| compound | system | functional | remark | molecular adsorption energy (negative if bound) [eV] |
|---|---|---|---|---|
| Ru (0001), bare | TiBr4 adsorbed on a full inhibitor layer of butanethiol (bound by BuSH → C4H9S* + ½ H2; 5.7 per nm²), 1.57 nm² periodic slab model | r2SCAN+rVV10 | not checked against measurements | -0.77 |
| Si$_{0.5}$Ge$_{0.5}$(100)-2×1 surface with one hydrogen atom bonded to each end of every dimer | MoOCl4 adsorbed, 1.22 nm² periodic slab model | HSE06-D3(BJ)//r2SCAN+rVV10 | not checked against measurements; an electron probably moves on adsorption; its electronic state is in doubt; one random arrangement of the alloy | -1.01 |
| W (110), bare | H2O adsorbed on a full inhibitor layer of N,N-dimethylaniline (bound by PhNMe2 → C8H10N* + ½ H2; 2.0 per nm²), 1.48 nm² periodic slab model | r2SCAN+rVV10 | this method missed its lab check on layers' densities and losses | -0.26 |
| bare Mo(110) | MoF6 adsorbed on a full inhibitor layer of butanal (bound by butanal → C4H7O* + ½ H2; 5.9 per nm²), less one molecule per cell,, 1.54 nm² cell | optB88-vdW//r2SCAN+rVV10 | not checked against measurements; it binds more strongly between the inhibitors; the adsorbed precursor is ionized, so this holds only at about one per cell | -1.63 |
| bare TiN(100) | bis(cyclopentadienyl)nickel adsorbed on a full inhibitor layer of butanethiol (bound by BuSH → C4H9S* + ½ H2; 5.6 per nm²), less one molecule per cell,, 1.78 nm² cell | r2SCAN+rVV10 | not checked against measurements; the reference layer relaxed to a lower form | -0.49 |
| amorphous HfO$_2$ with 6.7×10¹⁴ OH/cm² | tetrakis(dimethylamido)hafnium adsorbed on a full inhibitor layer of CF3COOH (bound by CF3COOH + OH* → C2O2F3* + H2O; 4.2 per nm²), 1.19 nm² periodic slab model | HSE06-D3(BJ)//r2SCAN+rVV10 | not checked against measurements; one patch of a glass that a learned potential made | -0.65 |
| Cu (111), bare | H2O adsorbed on a full inhibitor layer of 1-hexyne (bound by BuCCH → C6H9* + ½ H2; 6.1 per nm²), 1.48 nm² periodic slab model | RPBE//r2SCAN+rVV10 | r2SCAN+rVV10 missed its lab check on layers' densities and losses; includes a rearrangement of the surface | 0.77 |
| amorphous SiO$_2$ with 4.1×10¹⁴ OH/cm² | MoO2Cl2 adsorbed on a full inhibitor layer of (dimethylamino)dimethyl(3,3,3-trifluoropropyl)silane (bound by SiMe2(C2H4CF3)(NMe2) + H* → SiC5H10F3* + C2H7N; 2.1 per nm²), 1.45 nm² periodic slab model | rev-vdW-DF2//r2SCAN+rVV10 | not checked against measurements; one patch of a glass that a learned potential made; the slab has a lower form | -0.44 |
| a-Al$_2$O$_3$ with 7.2 F/nm² | HfCl4 adsorbed on a full inhibitor layer of (dimethylamino)trimethylsilane (bound by SiMe3(NMe2) → SiMe3(NMe2)*; 0.9 per nm²), 1.11 nm² periodic slab model | HSE06-D3(BJ)//r2SCAN+rVV10 | not checked against measurements; includes a rearrangement of the surface; one patch of a glass that a learned potential made; the slab has a lower form | -1.50 |
| amorphous MoO3 with 4.1 OH per nm² (a model of molybdenum's native oxide), carrying the product of O-H* + Mo(NMe2)4 → O-Mo(NMe2)3* + HNMe2 | H2 adsorbed, 1.46 nm² cell | rev-vdW-DF2//r2SCAN+rVV10 | not checked against measurements; includes a rearrangement of the surface; its electronic state is in doubt; one patch of a glass that a learned potential made; the precursor's own reaction is doubtful | -0.15 |
| amorphous WO$_3$ with an OH density of 4.1 nm⁻², as a model of native W oxide | (2,4-dimethylpentadienyl)(ethylcyclopentadienyl)ruthenium adsorbed, 1.46 nm² periodic slab model | HSE06-D3(BJ)//r2SCAN+rVV10 | not checked against measurements; one patch of a glass that a learned potential made | -1.19 |
| β-Si3N4(0001) with 6.0 OH and 6.0 NH per nm², carrying the product of O-H* + Ru(EtCp)(dmpd) → O-Ru(EtCp)* + Hdmpd | H2 adsorbed, 1.50 nm² cell | r2SCAN+rVV10 | not checked against measurements; includes a rearrangement of the surface; the reference surface relaxed to a lower form; the slab has a lower form | -0.58 |
| bare Co(0001) | tricarbonyl(trimethylenemethane)ruthenium adsorbed on a full inhibitor layer of butanal (bound by butanal → C4H7O* + ½ H2; 6.1 per nm²), less one molecule per cell,, 1.47 nm² cell | optB88-vdW//r2SCAN+rVV10 | not checked against measurements; the reference layer relaxed to a lower form | -0.50 |